First-principles data

detailed balance with unit sticking on RPBE//rev-vdW-DF2 run on CH2CHNCH2 surface species on a Ni2Al3(10-11) slab with aluminum termination (remark: the same calculation in rev-vdW-DF2 missed its lab check on binding energies) finished: lg(k_des/s⁻¹) at T = 200 °C = -5.2, lg(k_des/s⁻¹) at T = 300 °C = -1.1, lg(k_des/s⁻¹) at T = 400 °C = 1.8
detailed balance with unit sticking on r²SCAN+rVV10//rev-vdW-DF2 run on Al(CH3)Cl2 adsorbate on D0₂₃-type ZrAl3(110), Al termination (remark: the same calculation in rev-vdW-DF2 missed its lab check on binding energies) finished: lg(k_des/s⁻¹) at T = 200 °C = -4.0, lg(k_des/s⁻¹) at T = 300 °C = -0.3, lg(k_des/s⁻¹) at T = 400 °C = 2.2
detailed balance with unit sticking on optB88-vdW//rev-vdW-DF2 run on CH3Cl adsorbed on the Al/Cu-terminated (001) surface of η2-CuAl, indexed with b < c < a (remark: the same calculation in rev-vdW-DF2 missed its lab check on binding energies) finished: lg(k_des/s⁻¹) at T = 200 °C = 10.2, lg(k_des/s⁻¹) at T = 300 °C = 10.9, lg(k_des/s⁻¹) at T = 400 °C = 11.4
detailed balance with unit sticking on r²SCAN+rVV10//rev-vdW-DF2 run on Al(CH3CH(CH2)CH3)2(EtCp) adsorbed on Al-terminated NiAl(100) (remark: the same calculation in rev-vdW-DF2 missed its lab check on binding energies; a bond is so stretched that an adsorbate may be little more than its pieces; an adsorbate's ring lies on the surface, and has nearly left its metal; some starts fell apart, so it may be short-lived) finished: lg(k_des/s⁻¹) at T = 200 °C = -11.3, lg(k_des/s⁻¹) at T = 300 °C = -5.6, lg(k_des/s⁻¹) at T = 400 °C = -1.7
detailed balance with unit sticking on r²SCAN+rVV10//rev-vdW-DF2 run on SiF3CH3 surface species on a Mo5Si3(110) slab with silicon termination (remark: the same calculation in rev-vdW-DF2 missed its lab check on binding energies) finished: lg(k_des/s⁻¹) at T = 200 °C = 12.3, lg(k_des/s⁻¹) at T = 300 °C = 12.8, lg(k_des/s⁻¹) at T = 400 °C = 13.0
detailed balance with unit sticking on optB88-vdW//rev-vdW-DF2 run on Al(EtCp)(CH3)2 adsorbed on Al/Ru-terminated RuAl(110) (remark: the same calculation in rev-vdW-DF2 missed its lab check on binding energies; an adsorbate's ring lies on the surface, and has nearly left its metal) finished: lg(k_des/s⁻¹) at T = 200 °C = -10.2, lg(k_des/s⁻¹) at T = 300 °C = -4.7, lg(k_des/s⁻¹) at T = 400 °C = -0.9